Hg2SSe [P-4m2]
functional: DFT-LDA
lowest ω_opt(Γ) (< 0 if imaginary): 16.41 1/cm